{"compound": "ClF₆PbRb₂", "space_group": "Fm3̄m, #225", "method": "r2SCAN", "energy of formation [eV/atom]": -2.1}
{"compound": "ordered Sc₀.₅In₀.₂₅Al₀.₂₅N", "space_group": "Cmmm, #65", "system": "uniaxial strain ε = +2% along [100]", "method": "LAK", "mean electron mass [m_e]": 0.36}
{"compound": "Pb5Se4Te", "space_group": "C2/m", "method": "PET-OMat-S (machine-learned potential)", "volume [Å³/atom]": 31}
{"compound": "Mo₂RuCuAl₈ intermetallic", "space_group": "Pmm2, #25", "system": "ε_biax = -2% in the (001) plane", "method": "PBEsol", "density of states within about 0.4 eV of the Fermi level [states/eV per atom]": 0.465, "energy relative to the unstrained cell [meV/atom]": 14.52, "mean in-plane stress, positive in tension [GPa]": -6.920}